Calculated properties

[DFT-PBEsol] MgMnSe2 (No. 8) (remark: not the ground state): net magnetization = 1.25 μB/atom
[HLE17] VWTaO6 (No. 102) (remark: not the ground state): net magnetization = 0.34 μB/atom
[AM05] Sr2Ag2NiO2Se2 (No. 139): net magnetization = 0.04 μB/atom
[DFT-r2SCAN] CaEuSn4 (P2/m): net magnetization = 1.17 μB/atom
[MS0] WRe3S6Te2 (No. 156): net magnetization = 0.07 μB/atom
[DFT-PBEsol] CrAu4 (No. 12), +4.5% (001) biaxial strain, out-of-plane dimension fixed: net magnetization = 0.00 μB/atom
[DFT (LDA)] V4GeTe8 (No. 216): net magnetization = 0.32 μB/atom
[DFT-r2SCAN] FeZn5 (No. 155) (remark: not the ground state): net magnetization = 0.44 μB/atom
[DD-PBE0] LiRuF6 (No. 149): net magnetization = 0.38 μB/atom
[HISS] YMn2Ga2C (No. 123), -1% [100] uniaxial strain: net magnetization = 1.02 μB/atom
[rVV10] VF2Cl2 (P2/c), at 1.5 GPa: net magnetization = 0.20 μB/atom
[DFT-PBEsol] Sc2TiSe4 (No. 65), with the lattice vectors of Sc2HfSe4: net magnetization = 0.12 μB/atom
[optPBE-vdW] Heusler MnPd2Ge: net magnetization = 1.04 μB/atom [measured: saturation moment per atom = 0.8 μB]
[DFT-PBEsol] Ru7Al2 (No. 164), with the lattice vectors of Fe7Al2: net magnetization = 0.11 μB/atom
[PBEsol+SOC] CoNiTe2O2 (No. 99), (001) in-plane biaxial strain of -2.4%: net magnetization = 0.13 μB/atom
[HISS] MnFeZn4 (P4/mmm): net magnetization = 1.19 μB/atom